1. gas-phase formation of In(CH3O)(CH3)2 and CH4 from In(CH3)3 and CH3OH by protonolysis: CCSD(T)//ωB97X-D3(BJ) (remark: the same calculation in ωB97M-V missed its lab check on activation energies; its basis overbinds saddles with such heavy atoms, so the barrier is probably too low) activation enthalpy at 298 K (from separated reactants, singlet path) 27.0 kJ/mol
2. gas-phase dissociation HfF(NMe2)3⁻ → Hf(NMe2)3 + F⁻: ωB97M-V//ωB97X-D3(BJ) (remark: not checked against measurements; the ion is at best metastable) dissociation energy at 0 K 3.22 eV
3. gas-phase reaction SiCl(CH3)3 + SiF(OH)(OSiH3)2 → Si(CH3)3(OSiF(OSiH3)2) + HCl, second reactant: a molecular model of a silanol beside a fluoride; surface modeled: silica: ωB97X-D3(BJ) Si-Cl distance (reacting bond in the first reactant) 2.08 Å, Si-Cl Mayer bond order (reacting bond in the first reactant) 1.09, Hirshfeld charge on the Si in the first reactant 0.39 e, H-O distance (reacting bond in the second reactant) 0.96 Å, H-O Mayer bond order (reacting bond in the second reactant) 0.93
4. breakdown of Al(CH2CHCH2)I already adsorbed on Al/Ir-terminated IrAl(110) into AlI* and CH2CHCH2*: RPBE//rev-vdW-DF2 activation barrier from the adsorbed reactant 0.40 eV